With a mean-field microkinetic model on rev-vdW-DF2 (worse than guessing on published processes), we obtain for thermal ALD of Ni2Si on Ni-terminated δ-Ni2Si(100) (axes b < a < c) from NiCp(NO), then SiH3Cl (doses: 10 Pa for 2 s then 100 Pa for 10 s, with 5 s purges) (remark: this model missed its lab check; the precursor already loosens a ligand as it lands; the model has no sink for the precursor's carbon, so any that stays limits growth; some by-products' volatility is assumed; saturation is unsure, as dense layers rebuild the surface; no growth of Ni2Si, with solid SiC favoured; that may be false, as this functional puts deposition too far uphill; not yet steady) a net Ni growth per cycle (400 °C) of 0.00 atoms/nm² and a net Si growth per cycle (400 °C) of 0.00 atoms/nm². Calculations on a Ga atom (bonded to 4 O; 2.39 Å from the defect) at interstitial H (charge -1; as a hydroxyl; nearest metals Ga at 2.4 Å, In at 2.5 Å, In at 2.6 Å, In at 2.8 Å and Ga at 3.0 Å) in a-InGaZnO4 (low density, 4.75 g/cc) with r²SCAN (remark: not checked against measurements; a learned potential made the glass; it may ionize in a larger cell; metals trap two of the electrons, and in HSE06 such forms are almost never as stable as charge +1; without the cell's charged background, about 0.2 eV higher per unit of positive charge; with the core hole its sign may differ) yield an initial-state Ga 1s binding-energy shift (relative to its element's mean in the defect-free film) of 0.17 eV and an initial-state Ga 1s binding-energy shift (relative to the same atom without the defect) of 0.01 eV. With r2SCAN+rVV10, we obtain for a Hf atom (in C6H21HfN3O4Ta; bonded to 3 N and O) of the adsorbed product of the step Ta-O-H* + Hf(NMe2)4 → Ta-O-Hf(NMe2)3* + HNMe2 (earlier: TaCl5 binds at O-H and loses Cl as HCl, then H2O replaces the grafted group's Cl with OH, releasing HCl (four times)) on (101) surface of α-cristobalite SiO2 with a single-silanol density of 4.9 nm⁻² (coverage 0.61 per nm²) (remark: the product may have lower forms) a shortest bond length Hf-N of 2.00 Å, a longest bond length Hf-N of 2.01 Å, a bond length Hf-O of 2.02 Å and a height above the adsorbate-free surface's top heavy atom of 3.3 Å. Calculations on defect complex of an oxygen vacancy and an added sulfur atom near the a-Al2O3/a-InGa3Zn2O8 heterointerface (0.7 Å into the amorphous Al2O3 from interface 1) with HSE06 (remark: one site in one model) yield a net spin moment (charge state 0) of 0.00 μB, a length of the S atom's shortest bond, to Al (charge state 0) of 2.26 Å and an intrinsic atomic orbital (IAO) charge of the S atom (charge state 0) of -0.35 e. Calculations on the gas-phase reaction [In(OH)3]2 → 2 In(OH)3 with a collision-limit estimate on ωB97M-V//PBE0-D3(BJ) (remark: not checked against measurements) yield a log10 of an upper bound on the high-pressure rate constant in s⁻¹ (200 °C) of -4.9, a log10 of an upper bound on the high-pressure rate constant in s⁻¹ (300 °C) of -0.9 and a log10 of an upper bound on the high-pressure rate constant in s⁻¹ (400 °C) of 1.9. With ωB97M-V//ωB97X-D3(BJ), we obtain for the gas-phase dissociation TaCl4Br⁻ → TaCl4 + Br⁻ (remark: not checked against measurements) a dissociation energy at 0 K of 2.29 eV. Calculations on an unsupported 5-cation-layer HfO2 (101) slab cleaved from the tetragonal P42/nmc phase (indexed on a 3.6 × 3.6 × 5.2 Å cell, at +3% biaxial strain, bare, held to its symmetry) with r2SCAN+rVV10 (remark: not checked against measurements; keeps its phase only while its symmetry is held) yield a mean cation Bader charge in cation layer 1 (counted from the surface, mean of both faces) of 2.65 e, a mean cation Bader charge in cation layer 2 (counted from the surface, mean of both faces) of 2.67 e and a mean cation Bader charge in cation layer 3 (counted from the surface, mean of both faces) of 2.67 e. With ωB97M-V/C-PCM//B3LYP-D4, we obtain for Ge–H bond rupture by H2O attack on the Ge model cluster Ge(GeH3)2F–H in liquid water (3 further explicit waters, in pure water, associative path) (remark: this method missed its lab check) a Gibbs energy of the reactant complex relative to the separated reactants (25 °C) of 22.1 kJ/mol, a Gibbs energy of the intermediate relative to the separated reactants (adduct, 25 °C) of 16.3 kJ/mol, a Gibbs energy of the second transition state relative to the separated reactants (Ge-H breaks and 4 H transfers, 25 °C) of 148.2 kJ/mol and a Gibbs energy of the product complex relative to the separated reactants (25 °C) of 9.2 kJ/mol. Calculations on Al on Ti's site in rhombohedral BaTiO3 in R3m with DD-RSH-CAM (remark: this method missed its lab check) yield a transition level above valence band (+1/-1) of 1.67 eV and a transition level below conduction band (+1/-1) of 3.63 eV. Calculations on the conversion of adsorbed CH3NC and adsorbed oxygen into adsorbed CH2NC and adsorbed OH on Mo(110) with rev-vdW-DF2 (remark: not checked against measurements) yield a reaction energy (each species adsorbed separately) of 1.13 eV. With ωB97M-V/SMD//B3LYP-D4 with no outer waters, we obtain for [Sn(OH)2(H2O)4]²⁺ in aqueous solution (octahedral, singlet) a HOMO energy of -11.912 eV, a LUMO energy (may be a diffuse state) of -0.281 eV, a continuum solvation energy of -985.7 kJ/mol and a dipole moment (about the center of mass) of 7.34 D. Calculations on N-doped amorphous In-Zn-O (one N_O, In:Zn = 1:1) (at an O site originally bonded to Zn at 1.87 Å, Zn at 1.95 Å, In at 2.03 Å) with r²SCAN (remark: a learned potential made the glass; not checked against measurements, and a related check on crystals missed; a single hole may be bound too weakly; one site in one model) yield an effective correlation energy U of 0.62 eV. With r2SCAN ΔSCF on r2SCAN+rVV10 geometries, we obtain for a B atom (in BH3; bonded to 3 H, and to 3 W of the surface) of reacted B2H6 (split into BH3 (on W), BH2 (on W) and H (on W)) on adsorbate-free W (110) facet (coverage 0.88 per nm²) (remark: not checked against measurements; other products may be lower) a core-level B 1s binding-energy shift (relative to B bonded to 4 H and B in gaseous B2H6, after adding the adsorbate-free surface's work function) of -3.03 eV, an initial-state part of the B 1s shift (relative to B bonded to 4 H and B in gaseous B2H6, after adding the adsorbate-free surface's work function) of 0.86 eV and a final-state (screening) part of the B 1s shift (relative to B bonded to 4 H and B in gaseous B2H6, after adding the adsorbate-free surface's work function) of -3.89 eV. With transition-state theory on optB88-vdW//r2SCAN+rVV10, we obtain for MoCl5 adsorbed on a full inhibitor layer of aniline (bound by aniline → C6H6N* + ½ H2; 1.9 per nm²), less one molecule per cell, on bare (0001) face of ruthenium (1.57 nm² cell) (remark: not checked against measurements; with estimated vibrations) a Arrhenius activation energy of molecular desorption (400 °C) of 5.30 eV, a log10 of the rate constant of molecular desorption in s⁻¹ (250 °C) of -32.5, a log10 of the rate constant of molecular desorption in s⁻¹ (400 °C) of -21.1 and a log10 of the rate constant of molecular desorption in s⁻¹ (550 °C) of -13.8. With r2SCAN+rVV10, we obtain for (Li, Nb)-codoped w-GaN with Li on 8.33% and Nb on 8.33% of cation sites (stress-free, one quasi-random Ga40Li4Nb4N48 cell, single domain) (remark: this method missed its lab check) a piezoelectric constant d33 of 4.2 pm/V, a piezoelectric constant d31 of -2.0 pm/V, a piezoelectric constant d15 of -2.8 pm/V and a piezoelectric constant d33,f of a clamped film (along c) of 2.97 pm/V. Calculations on dissociative electron attachment to gas-phase GaBr2 yielding GaBr⁻ + Br with B2GP-PLYP-D3(BJ)//ωB97X-D3(BJ) (remark: not checked against measurements) yield a thermochemical threshold energy at 0 K of 1.28 eV.